formula  space group  case  functional  remark  result
H-saturated Si(100)-2×1 (two H per dimer, one on each Si)  -  band of the bend of SiH bonded to three Si (2 modes per cell) at the reacting site before the step Si-H* + SiMe3(NMe2) → Si-SiMe3* + HNMe2, A_cell = 1.2 nm²  rev-vdW-DF2  -  intensity-weighted harmonic frequency ΣI_iω_i/ΣI_i 592 cm⁻¹
reactant complex of the gas-phase protolysis CuCl + HN(CH3)2 → Cu(N(CH3)2) + HCl  -  S = 0  r2SCAN-D4//ωB97X-D3(BJ)  not checked against measurements  relative enthalpy at 298 K (vs. separated reactants) -192.7 kJ/mol
Ru(CH2CHCHCH2)(CO)3 + O → Ru(CH2CHCHCH2)(CO)2 + CO2 reaction with all species adsorbed on Ru(0001)  -  -  optB88-vdW//rev-vdW-DF2  this method puts whole depositions too far uphill  energy change of the surface reaction, each species adsorbed on its own 1.49 eV
CoAl (cobalt monoaluminide)  Pm-3m, #221  isolated [100] wire in vacuum, 0.78 nm in diameter,, 12 atoms/cell, cell formula Al6Co6, 300 K, I ∥ wire axis  r2SCAN on rescaled PBEsol geometries  not checked against measurements  conductance in the ballistic limit 6.50 G₀; Sharvin conductance per unit area 1.05 ×10¹⁵ S/m²; ratio of ballistic conductance per cross-sectional area to that of the bulk 2.53; relative conductivity σ/σ_bulk (constant-τ approximation, same τ for both) 2.12
[RuO(HO2)2(O2)(H2O)](aq)  -  trigonal bipyramidal, triplet, ligand bound by 3 O, protonated at O ×2; ligand, in any protonation state: peroxide  ωB97M-V/SMD//B3LYP-D4 with no outer waters  a ligand is largely a radical, so the oxidation state is only formal  HOMO eigenvalue -9.230 eV; E_LUMO (possibly a diffuse state) -1.650 eV; gas-to-solution transfer energy (continuum solvent model) -129.8 kJ/mol; electric dipole moment 13.55 D
InGaZnO4 quenched into the amorphous state at 3 K ps⁻¹  -  O atom (bonded to 1 In, 1 Ga and 2 Zn at 1.97 to 2.14 Å), melt-quench model no. 1, without defects  HSE06 on r2SCAN geometries  such values missed their lab check; a learned potential made the glass  C_Q(¹⁷O) -1.35 MHz
gaseous Ru(CO)  -  name: carbonylruthenium  PBE0-D3(BJ)//ωB97X-D3(BJ)  not checked against measurements  first vertical ionization energy 7.75 eV; adiabatic IE 7.59 eV; vertical electron affinity (VEA) 0.96 eV; EA (adiabatic) 1.03 eV; vertical detachment energy (VDE) of the anion 1.08 eV
CpH adsorbed on α-cristobalite SiO2(101) with 4.9 single silanols per nm²  -  molecularly adsorbed at 0.61 per nm²  RPBE-D3//r2SCAN+rVV10  the same calculation in r2SCAN+rVV10 missed its lab check  ΔE_ads (negative means binding) -0.52 eV